DFT results

We ran DFT-PBEsol on the band of the wag of SiH2 bonded to Cl and Ge (one mode per cell) at the reacting site after the step SiH2Cl2(g) → SiH2Cl* + Cl* (at neighbouring atoms of two dimers in one row (bare Ge and bare Ge)) on Si(001)-2×1 with all other surface sites capped by H (cell area 2.4 nm²) (remark: not checked against measurements; the product may have lower forms; rough, from few k-points) and found that its integrated IR absorption intensity per cell, summed over both in-plane polarisations is 230 km/mol.
We ran rev-vdW-DF2 on the band of the torsion of OH bonded to Si (mixed with the motion of the slab's own bonds; skeletal bend at Si bonded to four O; the lower in wavenumber of 2 such; one mode per cell) at the reacting site after the step O-H* + Hf(NEtMe)4 → O-Hf(NEtMe)3* + HNEtMe on SiO2 (amorphous, surface OH: 4.1 nm⁻²) (cell area 1.5 nm²) (remark: not checked against measurements; one small patch, and a learned potential made the glass; the product may have lower forms; less sure, as it couples to atoms that were held) and found that its infrared intensity per cell for polarization perpendicular to the surface is 0.0 km/mol.